Computed values

* BaCd2P2 (P-3m1), (11-20) surface, 8.9 Å film: r²SCAN surface energy per unit area 0.67 J m-2
* tetragonal GaMnNi₂ (I4/mmm), (100) face, thickness t = 7.5 Å: GGA-PBEsol surface energy per unit area 2.14 J m-2
* cubic AuPt₃ (Pm-3m), (111) face, thickness t = 11.6 Å: GGA-PBEsol (remark: doubtful: it includes the strain energy of another functional's geometry) surface energy per unit area 1.71 J m-2
* Cu4Al3 (R-3m), (11-20) surface, 5.4 Å film: EAM (force field) surface energy per unit area 1.37 J m-2